Within r2SCAN meta-GGA, Au self-diffusion along the Σ5 (310)[001] symmetric tilt grain boundary in fcc Au (remark: this method missed its lab check) is found to have an Em of the Au vacancy along [001] of 0.26 eV, an energy barrier for migration of gold self-interstitials parallel to [001] of 0.25 eV and an energy barrier for migration of gold self-interstitials parallel to [1-30] of 0.25 eV.